First-principles data

With ωB97M-V//ωB97X-D3(BJ), we obtain for the gas-phase ion-pair formation e⁻ + Ta(CH2SiMe3)Cl4 → TaCl4⁻ + CH2SiMe3⁺ (rearranged) + e⁻ (remark: not checked against measurements; a ground state's spin is unsure) a thermodynamic threshold energy at 0 K of 6.97 eV.